Simulation summary

According to rev-vdW-DF2, an ordered monolayer of the thiol C11H24OS (R-SH → RS* + ½ H2, R = 11-hydroxyundecyl) on pristine Co(0001) (4.76 molecules per nm², 1 per cell) (remark: this kind of calculation missed its lab check; such changes were mostly too negative) has a change in work function after coating (Δφ) of -2.58 eV.

At the r²SCAN+rVV10 on rev-vdW-DF2 geometries level, an ordered monolayer of the alkyne C14H26 (Si-H* + R-C≡CH → Si-CH=CHR*, R = dodecyl) on Si(111) with a full monolayer of atomic H in atop positions (3.13 molecules per nm², 2 per cell) (remark: this kind of calculation missed its lab check; such changes were mostly too negative) shows a change in work function after coating, taken as the vacuum-level step with band bending neglected of -0.88 eV.